Formula  Space group  Method  Remark  Result
HfRe2N6  Pbcn  r2SCAN+rVV10  -  volumetric mass density 7.76 g/cm³; decomposition energy (negative if stable) 219 meV/atom; atomization energy per atom 6.02 eV atom⁻¹
Nb3Re2Sb2  I4/mmm  r²SCAN  -  shear modulus G 30 GPa; modulus of elasticity 75 GPa
Ta2FeNiGe2(112)  Pmn21  BEEF-vdW, on RPBE's structures  -  ΔE_ads of N* (DFT, BEEF-vdW) -2.31 eV
YGa2  I41/amd  r²SCAN  -  mean formation energy of a set of vacancies 1.84 eV
Hf7AsO16(010)  P1  r²SCAN  -  surface formation energy 1.2 J/m^2
Rb4Y3BiO8  P63/mmc  r2SCAN+rVV10  -  volumetric mass density 5.72 g/cm³; decomposition energy (negative if stable) 22 meV/atom; atomization energy per atom 5.23 eV atom⁻¹
Ti8Ge3N6(0001)  P-6m2  r²SCAN  on (0001), next to Ge  dissociative adsorption barrier of gas-phase H2O (r2SCAN) 0.44 eV; kinetic barrier to dissociation of surface-bound H2O with the r2SCAN meta-GGA 0.56 eV; DFT-r2SCAN transition-state energy for bond cleavage in H2O 0.44 eV; dissociative chemisorption energy of H2O with fragments on neighbouring sites at the r²SCAN level -0.48 eV
Ti4V2Ga2Ge4C3(310)  Cmc21  r²SCAN  -  surface formation energy 1.5 J/m^2